{"compound": "HfTi2C3", "space_group": "Immm", "system": "(103) surface", "method": "DFT-r2SCAN", "work function φ [eV]": 4.39}